NaSr2LaSe4 (P2/m) | HSE06 | theoretical band gap: 2.2 eV
CeIrSi (No. 198) | r2SCAN | Im ε_inter at ħω = 3 eV: 14 | Im ε_inter at ħω = 5 eV: 7.7
BiMgInBr6 (No. 163) | r²SCAN+rVV10 | number of 6s electrons per bismuth atom in filled states: 2.0 | band center ε_6s − E_VBM of occupied Bi states: -10.23 eV | number of 6p electrons per bismuth atom in filled states: 2.0 | number of 5s electrons per indium atom in filled states: 1.9 | band center ε_5s − E_VBM of occupied In states: -2.19 eV | number of 5p electrons per indium atom in filled states: 0.8
CaFeGe2O6 (C2/c) | r²SCAN+U | electron effective mass in a direction tilted 7 degrees from the c axis: 0.38 mₑ | effective mass of conduction electrons along a direction inclined 7° to the reciprocal lattice vector a*: 0.42 mₑ | effective mass of electrons along the crystallographic b axis: 0.44 mₑ
CsK2Sc(PO4)2 (No. 164) | HSE06 | theoretical band gap: 6.2 eV
Cu4FeGe2S7 (C2) | r²SCAN shifted to the HSE06 gap | theoretical excess of the optical onset over the energy gap: 0.07 eV | direct absorption onset at α = 10 μm⁻¹: 2.09 eV | 589 nm absorption coefficient due to k-conserving transitions: 12 per μm | ideal solar cell efficiency for a 0.5 μm thick absorber with direct absorption only: 24.1 %
In2GaCrO6 (R3) | r²SCAN+U | magnetic moment at the Cr site: 2.45 μ_B
ReCl2F6 (No. 7) | r²SCAN+rVV10 | magnetic moment at the Re site: 0.43 μ_B
Rh2Sb (No. 225) | r2SCAN | volume-specific absorption cross-section σ_abs/V of a small sphere in H₂O (400–700 nm): 19 μm²/μm³ | volume-specific absorption cross-section σ_abs/V of a small sphere in H₂O (700–1350 nm): 6.9 μm²/μm³
Ag2MnCl6 (No. 14) | r²SCAN+U | net spin moment: 0.3 Bohr magnetons per atom
KCuIF (No. 156) | r²SCAN+rVV10 | theoretical minimum direct band gap: 2.01 eV | theoretical band-gap energy (incl. SOC): 1.92 eV
C16H14INS (No. 2) | r²SCAN+rVV10 | theoretical band gap: 1.5 eV
ZrSeS (Pmn21) | r²SCAN+rVV10 | average electron effective mass: 0.96 mₑ
TiMn2GaC2 (P63/mmc) | r2SCAN | bulk modulus B: 166 GPa
T′-phase Nd2CuO4 | r²SCAN+U | number of 5d electrons per neodymium atom in filled states: 1.3 | band center ε_5d − E_VBM of occupied Nd states: -2.24 eV | number of 3d electrons per copper atom in filled states: 9.3 | band center ε_3d − E_VBM of occupied Cu states: -3.86 eV | number of 2p electrons per oxygen atom in filled states: 4.9 | band center ε_2p − E_VBM of occupied O states: -1.76 eV
BaTi3Nb4O17 (Cmcm) | r2SCAN | energy spacing of the two uppermost valence bands: 0.00 eV